HSE06-D3(BJ)//r²SCAN+rVV10 predicts that the reaction Si-H* + aniline → Si-NHPh* + H2 on H-terminated 4H-SiC(0001) (one H per surface Si atom) (0.98 nm² cell) (remark: not checked against measurements; on the hexagonally stacked one of this polytype's two terraces) has a reaction energy from the separated reactants to the adsorbed products of -0.45 eV, an overall reaction energy, separated reactants to separated products of -0.38 eV and a reaction energy for desorption of the gaseous product of 0.07 eV. r2SCAN predicts that an O atom (bonded to 1 Ga and 2 Zn; to 1 In, 1 Ga and 1 Zn without the defect; 3.86 Å from the defect) at interstitial H (charge -1; as a hydroxyl; nearest metals In at 2.5 Å, In at 2.6 Å, In at 2.6 Å, Ga at 2.9 Å and In at 3.0 Å) in amorphous In-Ga-Zn oxide (In:Ga:Zn = 1:2:1) (remark: not checked against measurements; a learned potential made the glass; it may ionize in a larger cell; metals trap two of the electrons, and in HSE06 such forms are almost never as stable as charge +1; includes a lasting rearrangement of the glass; without the cell's charged background, about 0.2 eV higher per unit of positive charge; with the core hole its sign may differ) has an initial-state O 1s core-level shift (CLS) from the mean O binding energy in the defect-free film of -0.74 eV and a defect-induced initial-state shift in the O 1s binding energy of the same atom of -0.20 eV. ωB97M-V/SMD//B3LYP-D4 gives the aqueous cleavage of the Hf-O bond of Hf(OH)3-OZr(OH)3 (a cluster model of doped or mixed HfO2) by HF with H3O⁺ (3 further explicit waters, etchant at 1 mol/L, its parts already together, a path on which the metal first binds the new group) (remark: this method missed its lab check; the change with temperature is unreliable; another path, with a much lower barrier, may be taken instead; the metal has fewer neighbors than in many solids, so may react far more easily than its film; the metal may hold too few waters; ωB97M-V's barriers on metals are below measured ones; forms with a further bridge, which can be much lower, were left out) a Δ‡G at 80 °C (greatest increase from the reactants or any preceding local minimum) of 71.8 kJ mol⁻¹ and a log10 k (Eyring, per bond, k in s⁻¹, 80 °C, 1 M preassociated etchant) of 2.2. HSE06 on r²SCAN geometries predicts that an H atom (neighbours Ga at 1.66 Å (which has 4 O), In at 2.07 Å (5 O); nearest O at 2.39 and 2.69 Å; H at 2.10 Å) at an O vacancy holding two H (charge 0; as two H on metals; the missing O was bonded to 2 In and 2 Ga; nearest metals Ga at 2.1 Å, In at 2.1 Å, Ga at 2.2 Å, In at 2.5 Å and Ga at 3.3 Å) in amorphous In-Ga oxide (In:Ga = 3:1) (remark: such values missed their lab check, which had only other elements; a learned potential made the glass) has a C_Q(²H) of 0.050 MHz and an electric field gradient asymmetry parameter of 0.48. r2SCAN gives interstitial N segregated to the (112)[1-10] STGB of C11b-structured WSi2 (most stable site, one solute atom per 0.82 nm²) a minimum N-Si distance from the solute of 1.76 Å, a minimum N-W distance from the solute of 2.06 Å, a net atomic charge of the N solute (Bader) of -2.16 e and a V_Voronoi of the N solute of 9.9 Å3. LAK with a full core hole on r²SCAN geometries gives an O atom (neighbours Ga at 1.87 Å (which has 4 O), Zn at 1.97 Å (4 O), Zn at 1.97 Å (4 O), Zn at 2.25 Å (5 O)) in non-crystalline In–Ga–Zn oxide with [In]:[Ga]:[Zn] = 1:3:6 (defect-free, quenched sample 2, 1 eV broadening, energy scale calibrated to ZnO's measured peak) (remark: such values missed their lab check; a learned potential made the glass) an O K-edge XANES onset energy at σ = 0.25 Mb of 532.19 eV, an absorption-weighted mean photon energy ⟨E⟩ at the O K edge from 528 to 548 eV of 538.59 eV, a photon energy of the 1st of 3 absorption maxima at the oxygen K edge of 535.0 eV, an O K-edge absorption peak energy (2nd of 3 peaks) of 537.2 eV and an energy of the 3rd of 3 absorption maxima at the oxygen K edge of 541.8 eV. r²SCAN+rVV10 predicts that one CO2 molecule in amorphous SiBCN with 8 at.% H (Si28B24N54C8H10 model) (at one cell's bottleneck, in a ring of 7 Si, 4 B, 1 C and 10 N atoms, centred 2.17 Å from the nearest atom of the undisturbed glass, closest contact O to H 2.05 Å) (remark: the glass is a bond-switching model; for the intact gas, which may also react with the glass) has a distance covered in the barrier-crossing hop of 2.7 Å, a net displacement of the most displaced host atom in the barrier-crossing event of 1.0 Å, a ΔE‡ for that one hop from the shallower to the deeper site (coarser settings) of 0.23 eV and a single-jump Ea from the more stable side (coarser settings) of 1.24 eV. r²SCAN+rVV10//rev-vdW-DF2 gives AlH2(EtCp) adsorbed on Al-terminated RuAl(100) (remark: the same calculation in rev-vdW-DF2 missed its lab check on binding energies) a harmonic Gibbs free energy of adsorption at 10 Pa and 200 °C of -1.36 eV, a harmonic Gibbs free energy of adsorption at 10 Pa and 300 °C of -1.06 eV and a harmonic Gibbs free energy of adsorption at 10 Pa and 400 °C of -0.76 eV. transition-state theory with Eckart tunneling on PW6B95-D3(BJ)//ωB97X-D3(BJ) gives the gas-phase ligand exchange BCl3 + Al(N(CH3)2)3 → BCl2N(CH3)2 + Al(N(CH3)2)2Cl (remark: not checked against measurements; in ωB97M-V at 300 °C it's limited by collisions, so only an upper bound; overstated, as the saddle lies below the reactants; the pair may be trapped as a complex) a log₁₀ of the second-order rate constant (cm³ molecule⁻¹ s⁻¹) in the infinite-pressure limit at 100 °C of -9.6, a log₁₀ of the second-order rate constant (cm³ molecule⁻¹ s⁻¹) in the infinite-pressure limit at 200 °C of -9.5, a log₁₀ of the second-order rate constant (cm³ molecule⁻¹ s⁻¹) in the infinite-pressure limit at 300 °C of -9.5 and a log₁₀ of the second-order rate constant (cm³ molecule⁻¹ s⁻¹) in the infinite-pressure limit at 400 °C of -9.4. r2SCAN predicts that a Ga atom (bonded to 4 O; 2.14 Å from the defect) at an O vacancy (charge 0; the missing O was bonded to 1 In, 1 Ga and 1 Zn; nearest metals In at 1.7 Å, Zn at 2.0 Å, Ga at 2.1 Å, Zn at 2.8 Å and Ga at 3.1 Å) in a-InGaZnO4 cooled at a rate of 3 × 10¹² K/s (remark: such values missed their lab check; a learned potential made the glass; it may ionize in a larger cell) has a quadrupole interaction constant C_Q of the ⁷¹Ga nucleus of -16.3 MHz and an electric field gradient asymmetry parameter of 0.69. LDA gives monoclinic ZrO2, space group P21/c, with Ga on 6.25% and Ta on 6.25% of cation sites (stress-free, one quasi-random Zr28Ga2Ta2O64 cell) (remark: not checked against measurements) an average high-frequency dielectric constant ε∞ of 5.32. r²SCAN+rVV10 predicts that isolated Re atom on suspended pristine single-layer h-BN (where it lands, in a periodic sheet of 72 atoms) has an absolute HOMO level on the vacuum scale, atom side of -4.65 eV and an E_LUMO − E_vac (atom side) of -2.80 eV. r²SCAN+rVV10 on rescaled rev-vdW-DF2 geometries gives inward diffusion of P at the Al-terminated γ-TiAl(110) surface (indices of the four-atom cell, 1.5 P atoms/nm², from its most stable site on the surface to that up to 2.15 Å deep) (remark: not checked against measurements; the slab may have a lower magnetic state; the saddle leads to a state with a displaced host atom) an energy barrier for the entire pathway, neglecting zero-point vibrational energy of 2.31 eV. r²SCAN+rVV10//rev-vdW-DF2 predicts that CoSi2(s) formation via Co(CO)4(g) + 2 SiH3N(CH3)2(g) → CoSi2(s) + 2 HN(CH3)2(g) + 4 CO(g) + 2 H2(g) (remark: this method missed its lab check, putting depositions too far uphill) has a reaction energy from total electronic energies of 1.35 eV, a Gibbs free energy of reaction at 200 °C and 1 bar partial pressure of each gas of -1.66 eV, a Gibbs free energy of reaction at 300 °C and 1 bar partial pressure of each gas of -2.26 eV and a Gibbs free energy of reaction at 400 °C and 1 bar partial pressure of each gas of -2.85 eV. rev-vdW-DF2 gives an ordered monolayer of the sulfonic acid C4H10O3S (R-SO3H → RSO3* + ½ H2, R = butyl) on (0001) face of bare ruthenium (4.54 molecules per nm², 2 per cell) (remark: this kind of calculation missed its lab check) a film thickness from the topmost atom of the uncoated substrate to the topmost atom of the monolayer, ignoring hydrogen of 7.1 Å. PBEsol on HSE06 geometries gives a substitutional indium impurity paired with a monovacancy in diamond cubic Si in Fd-3m (charge -1, spin 1, about D3d symmetry, nucleus: Si with 4 Si at 2.36 to 2.38 Å, 3.94 Å from the atom with the most spin, mean of 6 alike) (remark: the isotropic part lacks core polarization) an isotropic part of the ²⁹Si hyperfine tensor of -4.97 MHz and a silicon-29 dipolar hyperfine coupling constant (A∥ − A_iso)/2 of -0.73 MHz. PBEsol on r²SCAN+rVV10 geometries gives a free-standing brookite TiO2(010) slab with 2 cation layers (indexed on a 9.2 × 5.4 × 5.1 Å cell, bare) (remark: not checked against measurements; these methods wrongly put other TiO2 phases below rutile) a bulk energy of the corresponding polymorph with respect to rutile (P42/mnm) of -41.9 meV per cation. ωB97M-V//ωB97X-D3(BJ) predicts that the gas-phase dissociative ionization e⁻ + GaMe3(CO) → GaMe3⁺ + CO + 2 e⁻ (remark: not checked against measurements) has a 0 K thermochemical threshold energy of 8.73 eV. optB86b-vdW on r²SCAN geometries predicts that a magnesium atom occupying a titanium lattice site in Al3Ti in I4/mmm (rich limits set by the pure elements or spontaneous vacancies, ignoring other compounds) (remark: not checked against measurements) has a solution energy of Mg under Ti-rich conditions, relative to bulk Mg of 2.01 eV and a solution energy of Mg under Al-rich conditions, relative to bulk Mg of 0.39 eV. RPBE predicts that Ti at the Σ7 twist grain boundary on the (111) plane of fcc Cu (one solute atom per 1.16 nm²) (remark: only its sign in r2SCAN was checked against measurements) has a Δ(2γ_int) per solute atom in the Rice-Wang model, solute at its most stable site on either fracture surface (negative = embrittling) of 0.00 eV. PBEsol ΔSCF on r²SCAN+rVV10 geometries predicts that a surface O atom (bonded to Si; accepting an H bond from N, accepting 2 H bonds from O; level with the adsorbate-free surface's top heavy atom) beside reacted HNEt2 (turned into C4H12N (with H from the slab, with no bond to the surface)) on α-cristobalite SiO2(101) with 4.9 single silanols per nm² (coverage 0.61 per nm²) (remark: its lab check passed, but had no case like this; other products may be lower) has an O 1s core ionization energy (relative to the vacuum level of the surface with no adsorbate, calibrated using one experimental peak) of 535.86 eV and an O 1s core-level shift with respect to the substrate line of -2.08 eV. optB88-vdW//rev-vdW-DF2 predicts that TaBr5(ads) → TaBr4(ads) + Br(ads) on ε-TaN(10-11) (N termination) (remark: the same calculation in rev-vdW-DF2 missed its lab check; it probably has a faster way to split; a reactant or product has no intact minimum) has a TS energy vs. gas-phase reactant of -4.53 eV. r2SCAN predicts that a Ga atom (neighbours O at 1.83, 1.84 and 1.89 Å; nearest metal Ga at 2.92 Å; 1.68 Å from the defect) with the most spin in its sphere at an O vacancy (charge +1; the missing O was bonded to 2 Ga and 1 Zn; nearest metals Ga at 1.7 Å, Ga at 1.7 Å, Zn at 2.6 Å, Ga at 3.3 Å and Zn at 3.5 Å) in amorphous In-Ga-Zn oxide (In:Ga:Zn = 1:3:2) (remark: a learned potential made the glass; this form is never the stable one in HSE06) has a s-orbital spin population in the atom's PAW sphere of 0.105 electrons, a p-orbital spin population in the atom's PAW sphere of 0.118 electrons and a spin-up minus spin-down d occupation in the atom's PAW sphere of 0.005 electrons. HSE06 on r²SCAN+rVV10 geometries gives NaCl-type AlN with 4.17% Mg and 2.08% V substitution on the cation sublattice (stress-free, one quasi-random Al45Mg2VN48 cell) (remark: not checked against measurements) an E_VBM − E_VBM(wurtzite), aligned at the anions of 0.74 eV and a CBM relative to wurtzite CBM (aligned at the anions) of -0.54 eV. r²SCAN + T-matrix and Boltzmann transport gives an antimony atom occupying an arsenic lattice site in cubic AsB in F-43m (neutral, 1e20 defects/cm³) (remark: this method missed its lab check) a lattice thermal conductivity at 300 K with defect scattering from the mass difference only of 223 W/m·K and a phonon thermal conductivity at 300 K with defect-induced force-constant changes but no mass difference of 709 W/m·K. r²SCAN+rVV10 gives interstitial N at the coincidence interface of C54 TiSi2(001) with two sheets of graphene (one solute atom per 0.59 nm², matched at 1:4 surface cells, rotated by 0.1°, graphene strained by -2.8% and -3.4%, with a the shortest axis and c the longest) (remark: the same calculation in r2SCAN missed its lab check; an idealized interface, with no sites tried inside the graphene; may not be fully relaxed) a ΔW_sep per solute atom (Rice-Wang), solute on the TiSi2 fracture surface, negative for embrittlement of -0.36 eV and a change in ideal work of separation per unit area on solute segregation, solute remaining on the TiSi2 surface of -0.10 J/m^2. ωB97X-D3(BJ) gives gaseous Rh(CH3O)(PF3)2 an electric dipole magnitude of 2.08 D. ωB97M-V//ωB97X-D3(BJ) predicts that gaseous W(OH)4 (name: tetrahydroxotungsten) has a ΔE_elec(triplet − singlet) of 0.38 eV. rev-vdW-DF2//r²SCAN+rVV10 predicts that the etch step (*N)3Si(NH2) + H2O(g) → (*N)2Si(NH2)(OH) + *NH (H2O breaking the Si-N back bond) on a-Si3N4 surface at coverages of 4.3 nm⁻² for NH2 and 4.3 nm⁻² for NH (at the Si that starts bonded to N at 1.73, N at 1.73, N at 1.79 and N at 1.79 Å, whose 1.79 Å bond breaks, 1.16 nm² cell) (remark: r2SCAN+rVV10 missed its lab check on barriers; its edge-sharing tetrahedra may be unusually reactive; one patch of a glass that a learned potential made; one site of one small amorphous model; the surface is metastable, as it has a lower form) has a barrier height ΔE‡ above the adsorbed pre-reaction complex of 0.87 eV, a transition state energy ETS referenced to the free reactants of 0.19 eV and a backward activation energy Ea,b of 1.55 eV. ωB97M-V//ωB97X-D3(BJ) gives gaseous InMe2F (name: fluorodimethylindium) a contribution of carbon 2p atomic orbitals to the molecular orbital that loses an electron on vertical ionization of 74 %, a contribution of fluorine 2p atomic orbitals to the molecular orbital that loses an electron on vertical ionization of 8 %, a contribution of indium 5p atomic orbitals to the molecular orbital that loses an electron on vertical ionization of 7 %, a contribution of hydrogen 1s atomic orbitals to the molecular orbital that loses an electron on vertical ionization of 4 % and an RMS radius of the orbital vacated by vertical ionization of 2.1 Å. HSE06 on r²SCAN geometries gives an O atom (bonded to 3 In; 2.97 Å from the defect) at interstitial H (charge +1; as a hydroxyl; nearest metals Zn at 2.5 Å, In at 2.6 Å, In at 2.9 Å, In at 3.1 Å and Ga at 3.2 Å) in amorphous In-Ga-Zn oxide (In:Ga:Zn = 4:2:3) (remark: such values missed their lab check; a learned potential made the glass) a ¹⁷O C_Q of 6.68 MHz. HSE06//r²SCAN+rVV10 predicts that the removal of one surface atom as GeH(g) on Si0.5Ge0.5(100)-(2×1), with one H on each dimer atom (1.23 nm² cell) (remark: not checked against measurements; an upper bound; one random arrangement of the alloy) has a minimum removal energy over the sites sampled, any ligands coming from the surface of 5.79 eV.